DFT results

Calculations on hcp Dy in P63/mmc with LDA (remark: 4f moments left out) yield a spin moment of Dy of 0.00 μB. In the lab, Dy (P63/mmc) shows an ordered moment of 9.5 μB (hexagonal, for Dy, neutron diffraction).